First-principles data

formula & space group & case & measured & functional & remark & result \\
\hline
La$_2$CuS$_4$ & P2$_1$/c & calculated at 300 K & - & r2SCAN & - & lattice thermal conductivity within one 100 nm grain (a) 0.49 W/(m K); lattice thermal conductivity within one 100 nm grain (b) 0.57 W/(m K); lattice thermal conductivity within one 100 nm grain (c) 0.52 W/(m K) \\
LaAuSb & P6$_3$/mmc & - & - & r²SCAN+rVV10 & without LO-TO splitting & top optical phonon 138 cm⁻¹ \\
PrCd3P3 & P63/mmc & - & - & r2SCAN & - & strongest infrared line 208 cm-1; strongest infrared line's intensity 2856 km/mol; total infrared intensity 4672 km/mol; highest polar longitudinal frequency 321 cm-1 \\
BaCa$_2$Bi$_2$ & P$\bar{3}$m1 & - & - & r²SCAN+rVV10 & - & highest mode slope 6.9 cm-1/GPa; highest mode Gruneisen parameter 1.18; least Gruneisen parameter of modes from 50 cm-1 0.8; bulk modulus 30 GPa \\
CsCl-type potassium fluoride & - & - & KF (cubic, Fm-3m): zone-centre LO phonon 326 cm⁻¹; KF (phase not stated): Debye temperature 336 K (calorimetric, from low-temperature T^3 dependence) & r2SCAN & - & highest phonon frequency 323 cm-1; highest longitudinal phonon frequency at gamma 323 cm-1; mean phonon frequency 165 cm-1; Debye temperature of the mean phonon frequency 316 K; widest phonon gap 0 cm-1; zero point energy 30.6 meV/atom \\
hexagonal tungsten silicide & P6$_2$22 & calculated at 300 K & - & r2SCAN & - & median free path (heat carriers) 73 nm; median speed (heat carriers) 3.7 km/s; median lifetime (heat carriers) 17 ps \\
Tl2HgSnTe4 & I-42m & holes & - & HSE06 + SOC & - & Seebeck coefficient at 300 K (doping 1e+18 per cm³) 395 μV/K; Seebeck coefficient at 300 K (doping 1e+19 per cm³) 205 μV/K; Seebeck coefficient at 300 K (doping 1e+20 per cm³) 62 μV/K; Seebeck coefficient at 300 K (doping 1e+21 per cm³) 32 μV/K \\
Ag$_4$Bi$_2$O$_5$ & Pnna & - & - & r2SCAN & - & vibrational free energy (50 K) 41 meV/atom; vibrational free energy (100 K) 36 meV/atom; vibrational free energy (200 K) 15 meV/atom; vibrational free energy (298 K) -15 meV/atom; vibrational free energy (600 K) -148 meV/atom; vibrational free energy (1000 K) -383 meV/atom \\